DFT results

* GaAlP$_2$ (C2/m): vdW-DF-C09 atomic volume 21.2 Å3/atom
* Mo3Cu (Immm): DFT-PBEsol bulk resistivity at room temperature 25.3 μΩ-cm
* Au$_2$Cu$_2$SnBi (I4mm): DFT (r2SCAN) heat of formation 0.00 eV per atom
* Ca$_3$MgCu$_2$ (P4/mmm): BEEF-vdW atomic volume 26.1 Å3/atom
* Mg$_3$CdO$_4$ (Pmm2): HSE06+BSE refractive index n at 589 nm with electron-hole interaction 1.944
* La$_2$Ir$_2$Ag (Immm): vdW-DF-cx (remark: doubtful: it includes the strain energy of another functional's geometry) heat of formation -0.50 eV per atom
* SrAl2SnO6 (R3): SevenNet-l3i5 (machine-learned potential) G$_{VRH}$ 81.14 GPa, isotropic Young's modulus in the Voigt–Reuss–Hill (VRH) scheme 204.3 GPa, elastic constant C$_{11}$ 305.2 GPa, elastic constant C$_{12}$ 113.7 GPa, elastic constant C$_{13}$ 55.63 GPa, elastic constant C$_{33}$ 236.4 GPa
* Cd3Zn4S6Se (R3m): DD-RSH-CAM computed direct band gap 2.774 eV
* La$_2$GaSe (R$\bar{3}$m): MACE-MPA-0 (machine-learned potential) heat of formation -1.22 eV per atom
* L12 Fe$_3$Ge: AM05 computed energy band gap 0.00 eV
* Hf$_2$N$_2$S (P6$_3$/mmc): HISS computed energy band gap 2.23 eV
* MgPb2SnTe3S (Pm): hybrid DFT (HSE06) heat of formation -0.56 eV per atom